Q: What does PBEsol+DMFT give for a neutral Sn vacancy in Mn2AgSnSe4 (I-42m) (32-atom cell)?
A: The maximum long-time d-shell magnetic moment in the paramagnetic phase is 4.392 Bohr magnetons and the maximum equal-time d-shell moment is 4.445 Bohr magnetons.

Task: estimate the HSE06 result for neutral palladium on the germanium site (Pd_Ge) (next to 6 Nb and 3 Pd) in NbPdGe (P-62m, hexagonal) (27-atom cell, μi = μi(pure element)) (remark: doubtful: it includes the strain energy of another functional's geometry).
Answer: E_form 1.40 eV

Task: estimate the GAM result for the (10-10) face of MgCdZnSe3 (P6_3mc, hexagonal) (7.2 Å thick film) (remark: doubtful: it includes the strain energy of another functional's geometry).
Answer: surface energy 0.27 J/m^2

Task: estimate the HSE06 result for the (0 0 1) face of PdNi2B (Cmcm, orthorhombic) (6.6 Å thick film) (remark: doubtful: it includes the strain energy of another functional's geometry).
Answer: surface energy 1.91 J/m^2